| Crystal | Space group | Case | Theory | Remark | Result | experiment |
|---|---|---|---|---|---|---|
| Ta$_{2}$Se | P4/nmm, No. 129 | - | SevenNet-l3i5 (machine-learned potential) | doubtful: it includes the strain energy of another functional's geometry | energy of formation -0.4 eV/atom | - |
| Ba2Mg6Ga3 | P31m | neutral Mg-on-Ba antisite, 33-atom cell, from the pure elements | DFT-LDA | doubtful: it includes the strain energy of another functional's geometry | defect formation energy 2.1 eV | - |
| Hf4VC5 | - | (001) film, about 11 Å thick ({100} on the underlying cubic axes), with Ge for the outermost C | rev-vdW-DF2 | - | theoretical band gap 0.0 eV | - |
| ordered Sn$_{0.5}$Ge$_{0.5}$S$_{0.5}$Se$_{0.5}$ | P2$_{1}$/m, No. 11 | 2D sheet, number of layers: 2 | r²SCAN+rVV10 | - | mean distance to the nearest neighbour 2.518 Å; height between the outermost atoms 19.34 Å; mean spacing of the layers 11.18 Å | - |
| InAl$_{2}$As$_{3}$(100) surface | Cmc2$_{1}$, No. 36 | thickness t = 12.3 Å | SevenNet-0 (machine-learned potential) | - | surface energy 0.5 J/m2 | - |
| magnesium orthovanadate | Cmce, No. 64 | Fe dopant on a Mg site (site 2 of 2), 1 out of 6 | HSE06 hybrid DFT | doubtful | theoretical widest gap near the Fermi level 1.975 eV | undoped Mg3V2O8 (Cmce): optical gap = 3.85 eV (fundamental absorption boundary, optical absorption) |
| BaRh2Zn2 | I4/mmm | Cs substituting for Ba, 1 in 5 | optB88-vdW | doubtful: it includes the strain energy of another functional's geometry | substitution energy 2.6 eV | - |
| IrSn$_{4}$(100) surface | P4/nbm, No. 125 | thickness t = 9.5 Å | DFT (PBEsol) | - | surface energy 1.1 J/m2 | - |
| Cs$_{2}$TeCl$_{4}$I$_{2}$(101) surface | I4/mmm, No. 139 | thickness t = 12.5 Å | r2SCAN meta-GGA | - | electron affinity 3.8 eV | - |
| Y$_{3}$AsS$_{2}$(100) surface | Immm, No. 71 | thickness t = 7.9 Å | r²SCAN+rVV10 | - | surface energy 1.4 J/m2 | - |
| ordered MgZr$_{0.5}$Ti$_{0.5}$ | P4mm, No. 99 | - | PET-OMAD-S (machine-learned potential) | - | elastic constant C11 113.2 GPa; elastic constant C12 3.35 GPa; elastic constant C13 41.59 GPa; elastic constant C33 71.41 GPa; elastic constant C44 46.57 GPa | - |
| Li$_{3}$NdBi$_{2}$ | P$\bar{3}$m1, No. 164 | - | r2SCAN meta-GGA | - | net moment 0.6 μB/atom | - |
| CdBe$_{2}$SeS$_{2}$ | Cc, No. 9 | - | r2SCAN meta-GGA | doubtful | hole mass (harmonic mean over directions) 0.967 m_e | - |
| BaV$_{2}$F$_{6}$(11$\bar{2}$0) surface | P$\bar{3}$1m, No. 162 | thickness t = 11.0 Å | r2SCAN meta-GGA | not the ground state | electron affinity 2.1 eV | - |
| Ru$_{2}$Rh$_{3}$CoAl$_{6}$ | I4/mmm, No. 139 | neutral Co-on-Rh antisite (site 1 of 2), supercell size: 24 atoms | HSE06 hybrid DFT | doubtful | density of states within about 0.4 eV of the Fermi level 0.196 states/eV per atom | - |
| zinc silicate(100) surface | I$\bar{4}$2m, No. 121 | thickness t = 11.8 Å | DFT-LDA | doubtful: it includes the strain energy of another functional's geometry | surface energy 1.0 J/m2 | - |